Calculated properties

## Pd5InAl2 intermetallic in No. 139
r2SCAN meta-GGA results
calculated density: 9.65 g cm⁻³
energy relative to competing phases: 2 meV per atom
atomization energy per atom: 4.52 eV per atom
DOS(E_F): 0.36 per eV per atom

## hafnium titanium carbide HfTi2C3 in No. 164
r2SCAN meta-GGA results
calculated density: 7.85 g cm⁻³
energy relative to competing phases: 43 meV per atom
atomization energy per atom: 7.40 eV per atom
DOS(E_F): 0.13 per eV per atom

## RbSrTaS4 in Pnma
r²SCAN+rVV10 results
calculated density: 4.16 g cm⁻³
energy relative to competing phases: -8 meV per atom
atomization energy per atom: 5.02 eV per atom

## Pr2CF2 in No. 164
rev-vdW-DF2 results
calculated density: 6.38 g cm⁻³
energy relative to competing phases: 4 meV per atom

## strontium zirconium oxide Sr2Zr7O16 in No. 148
r²SCAN+rVV10 results
calculated density: 5.61 g cm⁻³
energy relative to competing phases: -4 meV per atom
atomization energy per atom: 7.40 eV per atom

## LiAlSe2 (lithium aluminum selenide) in No. 33
r2SCAN meta-GGA results
calculated density: 3.42 g cm⁻³
energy relative to competing phases: -101 meV per atom
atomization energy per atom: 3.83 eV per atom

## calcium hafnium oxide Ca2Hf7O16 in No. 148
r2SCAN meta-GGA results
calculated density: 8.64 g cm⁻³
energy relative to competing phases: 3 meV per atom
atomization energy per atom: 7.51 eV per atom
experimental value: density 8.346 g/cm³ (powder)

## Pd2CuCd in P4/mmm
r2SCAN meta-GGA results
calculated density: 10.75 g cm⁻³
energy relative to competing phases: -2 meV per atom
atomization energy per atom: 3.60 eV per atom
DOS(E_F): 0.23 per eV per atom

## Ti6C3O2 in No. 12
r2SCAN meta-GGA results
calculated density: 4.98 g cm⁻³
energy relative to competing phases: -40 meV per atom
atomization energy per atom: 6.83 eV per atom
DOS(E_F): 0.31 per eV per atom

## Sr2PrSbO6 in P21/c
HSE06 hybrid DFT results
calculated density: 5.96 g cm⁻³
energy relative to competing phases: -15 meV per atom
experimental value: Sr2PrSbO6 (tetragonal): density 6.02 g/cm³

## MnCrTi(PO4)3 in No. 161
r²SCAN+U results
calculated density: 3.32 g cm⁻³
energy relative to competing phases: -5 meV per atom

## K2SiN2 in No. 72
r2SCAN meta-GGA results
calculated density: 2.71 g cm⁻³
energy relative to competing phases: 5 meV per atom
atomization energy per atom: 3.89 eV per atom

## ScGaO3 in C2/m
r2SCAN meta-GGA results
calculated density: 4.59 g cm⁻³
energy relative to competing phases: 0 meV per atom
atomization energy per atom: 6.05 eV per atom

## SrSiN2 in No. 14
r2SCAN meta-GGA results
calculated density: 4.33 g cm⁻³
energy relative to competing phases: -90 meV per atom
atomization energy per atom: 5.40 eV per atom

## scandium tantalum carbide Sc5TaC4 in No. 12
r2SCAN meta-GGA results
calculated density: 5.07 g cm⁻³
energy relative to competing phases: -1 meV per atom
atomization energy per atom: 6.53 eV per atom
DOS(E_F): 0.31 per eV per atom

## PbBiO2I (lead bismuth oxyiodide) in No. 107
r²SCAN+rVV10 results
calculated density: 8.61 g cm⁻³
energy relative to competing phases: 15 meV per atom
atomization energy per atom: 3.78 eV per atom

## B2 indium monotelluride
r2SCAN meta-GGA results
calculated density: 7.01 g cm⁻³
energy relative to competing phases: 376 meV per atom
DOS(E_F): 0.60 per eV per atom
experimental value: InTe (tetragonal, I4/mcm): density 6.29 g/cm³

## α-zinc chloride
r2SCAN meta-GGA results
calculated density: 2.92 g cm⁻³
energy relative to competing phases: -747 meV per atom
atomization energy per atom: 2.74 eV per atom
experimental value: density 2.91 g/cm³ (α); ZnCl2 (phase not stated): cohesive energy 188.6 kcal/mol, or 2.726 eV per atom (298 K, atomization enthalpy)

## Sc3GeS2 in Immm
DFT (PBEsol) results
calculated density: 4.15 g cm⁻³
energy relative to competing phases: 4 meV per atom
DOS(E_F): 0.31 per eV per atom

## magnesium lead nitride Mg2PbN in No. 164
r2SCAN meta-GGA results
calculated density: 6.28 g cm⁻³
energy relative to competing phases: 182 meV per atom
atomization energy per atom: 3.18 eV per atom
DOS(E_F): 0.29 per eV per atom

## Zn2SnGeN4 in Pc
r2SCAN meta-GGA results
calculated density: 6.34 g cm⁻³
energy relative to competing phases: 5 meV per atom
atomization energy per atom: 3.86 eV per atom

## Ca2RuIrO6 in C2/m
r2SCAN meta-GGA results
calculated density: 6.94 g cm⁻³
energy relative to competing phases: 6 meV per atom
atomization energy per atom: 5.44 eV per atom

## Ba3Sn2 intermetallic in No. 127
r²SCAN+rVV10 results
calculated density: 5.10 g cm⁻³
energy relative to competing phases: 104 meV per atom
atomization energy per atom: 3.45 eV per atom
DOS(E_F): 0.96 per eV per atom

## Ba3ZrRu2O9 in P63/mmc
r2SCAN meta-GGA results
calculated density: 6.77 g cm⁻³
energy relative to competing phases: 6 meV per atom
atomization energy per atom: 5.90 eV per atom
DOS(E_F): 0.28 per eV per atom